Computed values

ωB97X-D3(BJ) predicts that the gas-phase protolysis MoH2(EtCp)2 + HCOOH → MoH(EtCp)2(HCOO) + H2 has a Mo-H distance (reacting bond in the first reactant) of 1.67 Å, a Mo-H Mayer bond order (reacting bond in the first reactant) of 0.84, a Hirshfeld charge on the Mo in the first reactant of 0.35 e, a H-O distance (reacting bond in the second reactant) of 0.97 Å and a H-O Mayer bond order (reacting bond in the second reactant) of 0.95.

ωB97X-D3(BJ) predicts that the transition state of the gas-phase insertion MoHCp(CO)3 + SiH2 → Mo(SiH3)Cp(CO)3 (singlet pathway, elementary step 2 of 2) has a Mo-H distance (bond that the reaction breaks) of 2.23 Å, a Mo-H Mayer bond order (bond that the reaction breaks) of 0.22, a Mo-Si distance (bond that the reaction forms) of 2.96 Å, a Mo-Si Mayer bond order (bond that the reaction forms) of 0.60, a Si-H distance (bond that the reaction forms) of 1.53 Å and a Si-H Mayer bond order (bond that the reaction forms) of 0.68.